Simulation summary

When Hf$_2$CoIr in P4/mmm, No. 123 is calculated with DFT-r2SCAN, the crystallographic density D$_x$ is 15.1 g cm⁻³.

We ran DFT-r2SCAN on V5WSi2 in P-4m2 and found that its ε″ (interband, 3 eV) is 23 and its ε″ (interband, 5 eV) is 8.7.

We ran DFT-r2SCAN on ScZr$_2$Zn in P4mm, No. 99 and found that its DOS at E$_F$ is 0.90 per eV per atom.

We ran r2SCAN+rVV10 on Ag$_3$Br$_2$Cl$_2$ in P-1, No. 2 and found that its unscreened free-electron (Drude) plasma energy is 2.22 eV, its lowest principal unscreened plasma frequency is 0.33 eV, its lowest plasmon excitation energy is 2.03 eV, its transparency bandwidth above the plasmon resonance is 1.99 eV, its percentage of solar radiation absorbed by an opaque slab is 63 % and its visible light transmission (VLT) through a 10 nm film is 97 %.